* borophosphosilicate glass with three B and two P to 14 Si (modelled as Si28B6P4O75), reaction P=O + H2O → P(OH)-OH of one molecule with one P=O bond, at one 1.46 Å bond picked for a low transition state, with the attacked P bonded to 4 O, and the double bond's O to 1 P, with the molecule beside it, before it reacts: r²SCAN+rVV10 (remark: the glass is a bond-switching model) distance from the attacked P to the double bond's O 1.46 Å, distance from the attacked P to the molecule's O 2.76 Å, distance from the molecule's O to the transferred H 0.99 Å, distance from the double bond's O to the transferred H 2.17 Å